DFT results

formula & space group & case & method & remark & result \\
\hline
reactant complex of the gas-phase protolysis Rh(acac)(cod) + H2O2 → Rh(OOH)(cod) + Hacac & - & singlet; Hacac: acetylacetone (enol), acac: acetylacetonate, cod: 1,5-cyclooctadiene & PW6B95-D3(BJ)//ωB97X-D3(BJ) & not checked against measurements & enthalpy at 298 K relative to the separated reactants -29.2 kJ/mol \\
GaN & - & platinum at an interstitial site (Pt_i), charge +3, spin 1/2, about C1 symmetry, nucleus: N with 4 Ga at 1.96 to 2.03 Å and 1 Pt at 2.39 Å, 2.39 Å from the atom with the most spin & hybrid DFT (HSE06) & this charge is never the stable one & principal ¹⁴N hyperfine value (smallest in size) 26.4 MHz; principal ¹⁴N hyperfine value (middle in size) 26.8 MHz; principal ¹⁴N hyperfine value (largest in size) 61.0 MHz; core-polarization part of the isotropic ¹⁴N hyperfine coupling -11.5 MHz \\
amorphous Ga-Zn oxide (Ga:Zn = 1:1) & - & Zn atom (bonded to 4 O; 3.50 Å from the defect) at interstitial H (charge +1; as a hydroxyl; nearest metals Zn at 2.4 Å, Zn at 2.4 Å, Zn at 2.4 Å, Zn at 2.7 Å and Ga at 2.7 Å) & HSE06 on r2SCAN geometries & such values missed their lab check; a learned potential made the glass; the sign means little, as η is near 1 & quadrupole coupling C_Q of ⁶⁷Zn -15.4 MHz \\
rutile SnO2 & - & rhodium at the tin position (Rh_Sn), spin magnetic moments of 2 and 1 μB in charge states +1 and 0, respectively & HISS & such values missed their lab check & vertical emission energy if radiative (electron capture at charge +1) 2.20 eV; vertical photoionization energy (electron release from charge 0) 3.63 eV; vertical emission energy if radiative (hole capture at charge 0) 0.42 eV; vertical photoionization energy (hole release from charge +1) 1.85 eV \\
a single Hf adatom at a close-packed step of Mo(110) & - & - & transition-state theory on r2SCAN+rVV10 & this method missed its lab check on barriers; the slab's magnetism may be an artefact & rate per path of hopping along the step's foot (25 °C) 3800 s⁻¹; rate per path of hopping along the step's foot (100 °C) 210000 s⁻¹; rate per path of hopping along the step's foot (250 °C) 2e+07 s⁻¹; rate per path of hopping along the step's foot (400 °C) 2.6e+08 s⁻¹ \\
NiSi & Pnma & self-supporting film (orientation (100), thickness 1.28 nm), conduction along [010] at 300 K, partitioned by atomic-sphere projection weights, slab of 20 atomic layers cleaved to leave Si 0.87 Å above the underlying Ni plane on each face, ordered array of 5.4 F adatoms per nm² on the upper face & DFT (r2SCAN) & - & share of the ballistic conductance (layer 12 from the top, Si) 1.5 %; share of the ballistic conductance (layer 13 from the top, Si) 1.3 %; share of the ballistic conductance (layer 14 from the top, Ni) 7.0 %; share of the ballistic conductance (layer 15 from the top, Ni) 6.6 %; share of the ballistic conductance (layer 16 from the top, Si) 2.1 %; share of the ballistic conductance (layer 17 from the top, Si) 1.7 % \\
polar orthorhombic (Pca21) ZrO2 with Be on 3.12% of the cation sites and compensating vacancies on 1.56% of the O sites & - & (001) film at 0% biaxial strain, one quasi-random Zr31BeO63 cell, uniform polarization reversal with the polar and spacer layers swapping roles & HSE06 on r2SCAN+rVV10 geometries & not checked against measurements & switching barrier 26.1 meV per formula unit \\
a-InGaZnO (In:Ga:Zn = 1:1:4) & - & O atom (bonded to 1 Ga and 3 Zn; 2.89 Å from the defect) at interstitial H (charge -1; as a hydroxyl; nearest metals Zn at 2.5 Å, Zn at 2.7 Å, Zn at 2.8 Å, Zn at 2.8 Å and Ga at 3.0 Å) & LAK on r2SCAN geometries & such values missed their lab check; a learned potential made the glass; metals trap two of the electrons, and in HSE06 such forms are almost never as stable as charge +1 & quadrupole coupling C_Q of ¹⁷O -2.20 MHz \\